First-principles data

1. H interstitial near the interfaces of a HfO$_{2}$/SiO$_{2}$/Si(110) gate stack, 1.7 Å into the amorphous HfO2 from interface 3, the second interface of SiO2 with HfO2, bonded to 1 O at charge +1, bonded to 2 Hf at charge -1: HISS (remark: one site in one model; shallow levels aren't counted) q for all E$_{F}$ within the Si band gap 1 e
2. Si dangling bond (backed by three O) with added F near the interface of SiO2 on Si(001) (model 4), depth in a-SiO$_{2}$ = 3.8 Å, relative to interface 1: r2SCAN (remark: one site in one model; shallow levels aren't counted; a lower structure may be missing) q for all E$_{F}$ within the Si band gap 0.00 e